{"formula": "hexagonal lanthanum(III) oxide", "measured": "band gap 6.0 eV", "xc": "optB88-vdW", "calculated largest energy gap near the Fermi level [eV]": 3.836, "calculated occupied-unoccupied gap [eV]": 3.836}
{"formula": "LaYSiO₅", "sg": "Pc, monoclinic", "case": "antimony substitutional on silicon (Sb_Si) (site 1 of 2), 1 in 4", "xc": "HSE06", "calculated largest energy gap near the Fermi level [eV]": 2.069, "calculated occupied-unoccupied gap [eV]": 1.754, "total magnetization of the cell [Bohr magnetons]": 1, "max. atomic spin moment ms [Bohr magnetons]": 0.216}
{"formula": "IrPTe", "sg": "Pbca, orthorhombic", "case": "arsenic substitutional on phosphorus (As_P), 1 in 8", "xc": "r²SCAN0", "calculated largest energy gap near the Fermi level [eV]": 2.294, "calculated occupied-unoccupied gap [eV]": 2.294}
{"formula": "In₈Te₂Se₃S₃", "case": "2D sheet", "xc": "vdW-DF2", "calculated largest energy gap near the Fermi level [eV]": 1.030, "calculated occupied-unoccupied gap [eV]": 1.030}
{"formula": "Ba2Sn3S8", "sg": "C2/m", "case": "neutral Sn vacancy (site 2 of 2), 26-atom cell", "xc": "HSE06", "calculated largest energy gap near the Fermi level [eV]": 1.519, "calculated occupied-unoccupied gap [eV]": 1.519}
{"formula": "NbV₂Al", "sg": "Fm3̄m, cubic", "case": "molybdenum substitutional on niobium (Mo_Nb), 1 in 8", "xc": "HSE06", "calculated largest energy gap near the Fermi level [eV]": 1.086, "calculated occupied-unoccupied gap [eV]": 0.000}
{"formula": "Pb₇S₅SeTe", "sg": "Cm, monoclinic", "case": "neutral vacancy on the sulfur sublattice (V_S) (site 2 of 5), 42-atom cell", "xc": "HISS", "calculated largest energy gap near the Fermi level [eV]": 0.509, "calculated occupied-unoccupied gap [eV]": 0.481}
{"formula": "K₂LiGaF₆", "sg": "Fm3̄m, cubic", "case": "strontium substitutional on potassium (Sr_K), 1 in 6", "xc": "PBEsol", "calculated largest energy gap near the Fermi level [eV]": 4.950, "calculated occupied-unoccupied gap [eV]": 0.000}
{"formula": "NaLiH2S2", "sg": "C2", "case": "neutral S vacancy, 24-atom cell", "xc": "r²SCAN+D4", "calculated largest energy gap near the Fermi level [eV]": 3.930, "calculated occupied-unoccupied gap [eV]": 3.930}
{"formula": "GaAl₄P₂Sb₃", "sg": "Imm2, orthorhombic", "case": "neutral vacancy on the antimony sublattice (V_Sb) (next to 4 Al), 30-atom cell", "xc": "SCAN+rVV10", "calculated largest energy gap near the Fermi level [eV]": 0.251, "calculated occupied-unoccupied gap [eV]": 0.236}
{"formula": "MnBi2S4", "sg": "C2/m", "xc": "HSE06", "remark": "not the ground state", "calculated largest energy gap near the Fermi level [eV]": 1.842, "calculated occupied-unoccupied gap [eV]": 1.842, "max. atomic spin moment ms [Bohr magnetons]": 4.564}
{"formula": "orthorhombic BaH₄P₂O₈", "xc": "PBEsol+D3(BJ)", "calculated largest energy gap near the Fermi level [eV]": 5.682, "calculated occupied-unoccupied gap [eV]": 5.682}
{"formula": "anatase TiO2", "sg": "I41/amd", "measured": "band gap 3.2 eV (anatase)", "xc": "r²SCAN+SOC", "calculated largest energy gap near the Fermi level [eV]": 2.527, "calculated occupied-unoccupied gap [eV]": 2.527}
{"formula": "Sn₂Ge₃SiN₈", "sg": "R3m, rhombohedral", "xc": "r²SCAN+D3(BJ)", "calculated largest energy gap near the Fermi level [eV]": 2.085, "calculated occupied-unoccupied gap [eV]": 2.085}
{"formula": "Ag₂Te₃Mo₃O₁₆", "sg": "C2, monoclinic", "case": "neutral vacancy on the oxygen sublattice (V_O) (site 3 of 8), 24-atom cell", "measured": "undoped Ag2Te3Mo3O16 (C2): band gap 2.85 eV", "xc": "r²SCANh", "remark": "doubtful", "calculated largest energy gap near the Fermi level [eV]": 1.784}
{"formula": "uranyl difluoride", "case": "2D sheet", "xc": "HSE06", "calculated largest energy gap near the Fermi level [eV]": 5.032, "calculated occupied-unoccupied gap [eV]": 5.032}